Simulation summary

At the HSE level, a S dopant on a C site adjacent to a Si vacancy defect in 4H-silicon carbide (P63mc, No. 186) (4H polytype, charge 0, spin 1, on the hexagonal site of C and the hexagonal site of Si, about Cs symmetry, nucleus: C with 4 Si at 1.88 to 1.90 Å, 2.95 Å from the atom with the most spin, mean of 2 alike) shows an isotropic ¹³C hyperfine coupling a of 7.21 MHz, an axial ¹³C hyperfine coupling b (A∥ = a + 2b) of 2.39 MHz, a net spin on the atom (in its Voronoi cell) of 0.041 electrons, a net s spin on the atom (in its PAW sphere) of 0.003 electrons and a net p spin on the atom (in its PAW sphere) of 0.025 electrons.
At the r2SCAN on HSE06 geometries level, Be on a lattice site adjacent to Mg on a lattice site in carbon (Fd-3m, No. 227) (charge -1, spin 1/2, about Cs symmetry, nucleus: C with 4 C at 1.50 to 1.55 Å, 1.5 Å from the atom with the most spin, mean of 2 alike) (remark: in a test radical the isotropic part was over 25% off the all-electron value) shows an isotropic ¹³C hyperfine coupling a of -11.6 MHz and an axial ¹³C hyperfine coupling b (A∥ = a + 2b) of 2.23 MHz.